Computed values

1. reduced-density amorphous InGaZnO₄ (ρ = 4.75 g cm⁻³), O atom (bonded to 2 In and 2 Zn; 2.56 Å from the defect) at an O vacancy holding two H (charge 0; as two H on metals; the missing O was bonded to 2 In and 1 Ga; nearest metals Ga at 1.7 Å, In at 2.0 Å, In at 2.4 Å, Ga at 3.3 Å and Zn at 3.8 Å): DFT-r2SCAN (remark: not checked against measurements; a learned potential made the glass; with the core hole its sign may differ) O 1s binding energy shift without final-state effects, relative to the O average in the defect-free film 0.17 eV, initial-state O 1s core-level binding energy shift relative to the same atom in the defect-free structure 0.47 eV